| Compound | Space group | Method | Calculated direct–fundamental bandgap difference (optimally tuned hybrid functional) [eV] |
|---|---|---|---|
| calcite-type GaBO3 | R-3c | an optimally tuned hybrid (PBE-based, with a spin-orbit correction) | 0.00 |
| tetragonal GaAlSb<sub>2</sub> | #115 | an optimally tuned hybrid (PBE-based, with a spin-orbit correction) | 0.16 |